First-principles data

Task: estimate the DFT-PBEsol result for PbPtRh3Sb3 (space group P3m1, #156).
Answer: total magnetic moment per atom 0.00 μB/atom

Task: estimate the DFT-r2SCAN result for GaScF6 (space group R-3, #148).
Answer: total magnetic moment per atom 0.00 μB/atom